Relaxed structures from a DFT study of amorphous Ru30Al45C25; melt-quenched

They can include metastable forms, forms that only their symmetry keeps from distorting, and reference structures, such as a clean host or a free molecule. Many lattices were held, and may come from another functional. Learned potentials proposed many of the starting structures, and made any amorphous part.

A cell of the glass (63 Al, 35 C and 42 Ru atoms), relaxed in PBEsol with its volume free:
140
Lattice="12.1063 0 0 0 12.1063 0 0 0 12.1063" pbc="T T T"
C 5.456 0.209 0.178
Ru 3.799 3.813 0.214
Al 0.277 9.318 0.201
Al 8.535 5.453 0.347
Al 9.34 0.285 0.423
Al 3.838 6.372 0.443
Al 6.185 3.359 0.635
Ru 9.422 9.747 0.684
C 6.588 7.209 0.899
Ru 11.643 1.346 0.98
Al 10.566 7.442 1.003
Al 3.415 9.387 1.074
Al 3.519 0.327 1.214
C 2.914 2.274 1.434
Ru 0.883 6.889 1.357
Al 8.621 2.815 1.588
Ru 1.34 3.74 1.59
C 11.381 3.373 1.675
C 0.89 0.043 1.784
Ru 5.372 10.842 1.841
Al 6.518 0.983 1.868
Al 11.13 11.026 1.929
Ru 10.292 5.062 2.03
Al 6.151 5.458 2.123
Ru 8.232 7.487 2.128
C 8.13 9.571 2.244
Ru 1.418 10.114 2.254
Al 5.776 8.398 2.502
C 0.03 2.584 2.641
Al 4.325 3.203 2.599
C 2.329 7.36 2.678
C 7.202 10.526 2.651
Ru 2.899 5.489 2.751
C 1.204 12.064 3.147
Al 9.136 0.664 3.167
Al 2.259 1.736 3.312
Ru 6.671 3.003 3.293
C 2.506 8.601 3.255
C 4.96 6.41 3.411
Al 0.286 8.345 3.429
Al 8.358 4.818 3.498
Al 0.299 5.653 3.583
Al 10.397 3.11 3.734
Al 9.7 9.46 3.784
C 10.479 11.427 3.801
Al 10.027 6.902 3.855
Ru 11.66 1.009 3.972
C 2.91 3.689 4.018
Ru 6.938 11.958 4.022
Ru 2.758 11.35 4.249
Al 4.714 0.913 4.346
Al 5.025 10.363 4.325
C 4.047 6.229 4.435
Al 7.261 7.02 4.401
C 3.256 9.054 4.372
Ru 0.945 3.397 4.537
Al 5.444 4.613 4.692
Ru 11.997 10.515 4.748
Ru 5.029 8.013 4.95
Al 8.106 1.986 5.348
Ru 10.329 4.939 5.259
Al 7.47 9.695 5.348
Ru 9.342 11.538 5.488
C 0.164 1.837 5.604
Ru 2.994 5.008 5.559
Al 2.115 7.414 5.742
Ru 11.695 7.598 5.657
Ru 7.611 4.682 5.928
C 1.608 11.061 5.914
Ru 5.818 2.369 6.064
Ru 8.873 7.578 6.137
Al 3.351 2.651 6.207
Ru 3.231 9.612 6.3
Ru 10.36 2.086 6.43
Al 0.451 5.194 6.38
Al 6.471 12.032 6.614
C 9.33 3.773 6.667
Al 10.258 9.593 6.746
Al 0.074 0.017 6.798
Al 3.142 12.05 6.828
Al 6.599 6.835 6.897
Al 0.83 9.443 6.958
Al 5.57 9.239 7.138
C 9.329 0.521 7.17
Ru 0.907 2.535 7.225
Al 5.228 4.571 7.278
Al 9.504 5.68 7.511
Ru 4.051 7.04 7.502
Ru 7.866 10.07 7.748
C 2.481 1.513 7.975
Al 7.327 2.889 8.021
Al 2.613 4.875 8.048
Al 11.755 7.2 8.055
C 11.525 3.151 8.23
C 11.707 10.596 8.186
C 8.565 12.072 8.189
Al 4.903 1.681 8.311
Ru 4.881 11.195 8.419
C 2.512 6.947 8.602
Ru 9.701 3.517 8.731
Al 8.492 7.821 8.83
Al 3.469 9.142 8.814
Ru 7.192 5.431 8.877
Ru 0.296 4.777 9.076
C 1.32 6.666 9.102
C 10.748 10.662 9.086
Al 6.863 0.164 9.402
Ru 2.851 2.839 9.489
C 10.415 7.373 9.456
Al 2.88 0.194 9.579
Al 5.363 7.053 9.692
C 6.353 2.147 9.797
Al 6.324 9.68 9.802
Al 9.297 1.48 10.008
Al 5.027 4.086 9.99
Ru 9.114 11.156 10.083
Al 11.752 2.672 10.238
Al 9.862 5.578 10.188
Al 7.673 3.646 10.565
C 7.95 6.42 10.587
Al 10.369 8.969 10.57
C 2.621 9.27 10.593
C 2.399 10.639 10.706
Ru 0.156 7.144 10.753
Al 2.099 5.005 10.947
Al 4.737 1.681 11.044
Al 11.294 11.583 11.025
C 0.307 1.118 11.128
C 1.878 8.223 11.203
Ru 4.373 10.875 11.31
Al 7.897 8.141 11.615
Ru 7.33 1.335 11.665
Al 1.938 2.182 11.724
Ru 9.88 3.382 11.703
Ru 6.2 5.674 11.666
C 2.09 6.957 11.694
Ru 5.403 8.419 11.947
Ru 1.447 11.771 11.974
Al 11.789 4.928 12.078
Al 7.108 10.81 12.1

A cell of the glass (63 Al, 35 C and 42 Ru atoms), relaxed in PBEsol with its volume free:
140
Lattice="12.172 0 0 0 12.172 0 0 0 12.172" pbc="T T T"
C 11.716 0.346 0.045
Al 4.046 10.56 0.211
C 2.256 11.608 0.165
Al 10.96 8.649 0.256
Ru 2.824 3.385 0.555
Al 10.796 4.202 0.731
C 6.493 2.632 0.94
C 2.9 8.653 0.874
Ru 0.022 2.041 1.03
Al 8.746 10.682 0.987
Al 8.015 3.845 1.113
Al 1.339 5.35 1.184
C 5.588 7.186 1.333
C 2.762 11.794 1.341
Ru 8.099 0.941 1.427
Ru 6.772 8.801 1.468
Ru 11.522 6.758 1.621
Al 8.929 7.433 1.642
Al 6.319 11.303 1.557
Ru 10.869 11.874 1.69
Al 5.059 3.857 1.765
C 1.332 3.284 1.882
C 5.453 5.883 1.871
Ru 3.45 6.784 1.853
C 2.831 8.851 2.227
Al 3.252 1.734 2.358
Al 0.561 8.755 2.458
Al 10.206 2.097 2.578
Al 5.963 1.51 2.664
Ru 9.344 5.165 2.71
Ru 10.054 9.409 2.712
Ru 4.152 11.503 2.738
Ru 11.906 4.151 2.907
C 11.815 10.622 2.901
Al 1.553 11.433 3.041
Al 7.113 6.316 3.107
Ru 2.588 4.196 3.175
C 5.916 10.165 3.151
C 8.209 1.33 3.324
Al 4.896 8.466 3.267
Al 4.53 5.603 3.749
Al 1.044 6.257 3.705
Al 0.797 2.176 3.774
Al 7.541 9.113 3.805
Al 9.284 11.551 3.857
Al 10.551 7.09 3.962
Ru 2.657 9.31 4.091
C 8.773 2.23 4.185
C 10.331 4.631 4.241
Ru 11.83 0.027 4.372
Ru 5.247 3.295 4.421
Al 7.927 4.096 4.49
C 3.323 11.16 4.64
Ru 2.738 0.946 4.71
C 5.807 1.179 4.732
Al 5.897 11.245 4.81
Al 11.294 9.764 4.939
C 6.095 5.068 4.968
C 11.152 3.976 5.08
Ru 5.876 7.132 5.183
Ru 7.732 0.752 5.346
C 4.553 1.342 5.349
Al 10.467 2.074 5.339
Ru 2.939 6.748 5.34
C 4.269 8.337 5.379
Al 2.867 3.974 5.506
C 1.592 8.407 5.515
Ru 9.123 8.466 5.493
Ru 12.097 7.606 6.084
Al 1.66 11.235 6.075
Al 0.102 5.022 6.333
Ru 4.011 10.11 6.295
C 8.519 4.411 6.525
Al 5.819 2.356 6.645
Al 8.601 10.874 6.578
Al 1.424 1.807 6.717
Al 9.362 6.296 6.744
Al 11.341 12.163 6.747
C 8.75 3.11 6.76
Ru 5.146 4.976 6.805
C 5.296 11.384 6.925
C 1.597 3.807 7.059
Al 7.326 8.109 7.084
Ru 3.909 0.683 7.355
Al 4.679 7.541 7.362
Ru 9.231 1.424 7.479
Al 10.331 8.973 7.463
Ru 2.092 8.224 7.592
Al 2.731 5.66 7.656
Ru 6.729 0.158 7.823
Al 3.497 3.215 7.927
C 6.714 5.475 8.004
C 12.164 7.915 8.106
Ru 7.225 3.566 8.206
Al 9.981 3.977 8.163
Al 5.788 10.108 8.447
Ru 1.111 0.04 8.461
Ru 11.288 6.073 8.491
C 7.452 6.549 8.454
Al 0.45 9.938 8.596
Al 3.084 10.57 8.693
Ru 10.262 11.24 8.689
C 8.472 12.012 8.697
Al 0.66 4.165 8.855
Al 11.33 1.463 9.104
Al 5.575 1.873 9.182
Al 5.097 5.291 9.407
Al 8.478 9.63 9.372
Al 1.198 6.867 9.524
Ru 6.216 7.991 9.464
Al 2.874 1.167 9.606
Al 9.057 6.827 9.691
Al 3.574 8.038 9.656
Al 8.514 1.954 9.786
Ru 10.945 8.583 9.774
Ru 2.892 4.164 10.184
C 4.654 9.649 10.22
Ru 4.932 11.757 10.317
Ru 10.672 3.535 10.425
Al 7.762 4.445 10.516
Ru 8.186 11.851 10.738
Al 0.908 11.724 10.934
C 4.474 1.416 10.986
Al 0.839 2.743 11.01
C 3.543 2.441 11.145
C 2.074 5.635 11.084
Al 11.345 6.131 11.094
C 0.565 8.597 11.067
C 0.04 9.833 11.077
Ru 5.418 3.455 11.229
Al 10.523 11.01 11.206
Al 6.506 9.929 11.296
Ru 8.653 8.717 11.579
Al 6.43 1.126 11.738
Al 6.897 6.899 11.734
Al 9.924 1.505 11.899
Ru 1.788 7.35 11.928
Ru 4.53 8.122 11.892
Al 4.125 5.586 11.961
Ru 9.087 5.757 12.003
